Computed values

When NaNbO<sub>2</sub>F<sub>2</sub> in Pc, monoclinic is calculated with G0W0@r2SCAN, the least direct gap by G0W0 from r2SCAN is 5.51 eV and the excess of the least direct gap over the band gap by G0W0 from r2SCAN is 0.03 eV.

We ran G0W0@r2SCAN on CsSn(CO<sub>3</sub>)F in Cm, monoclinic and found that its least direct gap by G0W0 from r2SCAN is 6.54 eV and its excess of the least direct gap over the band gap by G0W0 from r2SCAN is 0.66 eV.

When SrGe<sub>2</sub>P<sub>2</sub> in P4<sub>2</sub>mc, tetragonal (start: r²SCAN) is calculated with G0W0@r2SCAN, the least direct gap by G0W0 from r2SCAN is 1.38 eV and the excess of the least direct gap over the band gap by G0W0 from r2SCAN is 0.12 eV.

We ran G0W0@r2SCAN on Cs<sub>2</sub>SiP<sub>2</sub> in Ibam, orthorhombic and found that its least direct gap by G0W0 from r2SCAN is 2.83 eV and its excess of the least direct gap over the band gap by G0W0 from r2SCAN is 0.28 eV.

We ran G0W0@r2SCAN on ordered In<sub>1.5</sub>Al<sub>0.5</sub>Se<sub>2.5</sub>S<sub>0.5</sub> in P1, triclinic and found that its least direct gap by G0W0 from r2SCAN is 2.32 eV and its excess of the least direct gap over the band gap by G0W0 from r2SCAN is 0.00 eV.

When SbTeI in C2/m, monoclinic is calculated with G0W0@r2SCAN, the least direct gap by G0W0 from r2SCAN is 1.86 eV and the excess of the least direct gap over the band gap by G0W0 from r2SCAN is 0.47 eV.

We ran G0W0@r2SCAN on ScSbO<sub>3</sub> in R-3, rhombohedral and found that its least direct gap by G0W0 from r2SCAN is 5.80 eV and its excess of the least direct gap over the band gap by G0W0 from r2SCAN is 0.88 eV.

We ran G0W0@r2SCAN on Hg<sub>2</sub>Ti<sub>2</sub>O(PO<sub>4</sub>)<sub>2</sub> in I4/m, tetragonal (start: r²SCAN) and found that its least direct gap by G0W0 from r2SCAN is 3.35 eV and its excess of the least direct gap over the band gap by G0W0 from r2SCAN is 0.10 eV.